First-principles data

a-SiO₂ with a surface OH coverage of 4.1 per nm², 1,2,4-triazole adsorbed, 1.45 nm² cell
functional: transition-state theory on rev-vdW-DF2//r2SCAN+rVV10
remark: not checked against measurements; one patch of a glass that a learned potential made; the slab has a lower form
Arrhenius E_des for intact molecular desorption at 250 °C: 1.08 eV
log10 of the molecular desorption rate constant in s⁻¹ at 150 °C: 4.5
log10 of the molecular desorption rate constant in s⁻¹ at 250 °C: 6.9
log10 of the molecular desorption rate constant in s⁻¹ at 350 °C: 8.6
log10 of the molecular desorption rate constant in s⁻¹ at 450 °C: 9.8

Ru (0001), bare, MoCl5 adsorbed on a full inhibitor layer of butylphosphonic acid (bound by BuPO3H2 → PC4H10O3* + ½ H2; 5.7 per nm²), 1.57 nm² cell
functional: transition-state theory on r2SCAN+rVV10
remark: not checked against measurements; each molecule is taken to wait as the bound ion; the adsorbed precursor is ionized, so this holds only at about one per cell; the reference layer relaxed to a lower form; with estimated vibrations
Arrhenius E_des for intact molecular desorption at 400 °C: 1.73 eV
log10 of the frequency factor for molecular desorption in s⁻¹ at 400 °C: 16.8
log10 of the molecular desorption rate constant in s⁻¹ at 250 °C: 0.1
log10 of the molecular desorption rate constant in s⁻¹ at 400 °C: 3.9
log10 of the molecular desorption rate constant in s⁻¹ at 550 °C: 6.2